Calculated properties

When a surface Al atom (bonded to 4 O, and to O of the adsorbate; 1.8 Å below the adsorbate-free surface's top heavy atom) beside reacted MeSO3H (split into CH3O3S (on Al) and H (on O)) on amorphous Al₂O₃ with 7.2 OH groups/nm² (coverage = 0.90/nm2) is calculated with PBEsol ΔSCF on r2SCAN+rVV10 geometries (remark: its lab check passed, but had no case like this; one small patch, and a learned potential made the glass; the surface is metastable, as it has a lower form; its calibration, in a metal, may not carry over; other products may be lower), the Al 2p3/2 core-level binding energy (CLBE, from the surface's pre-adsorption vacuum level, aligned to one measured peak) is 79.46 eV.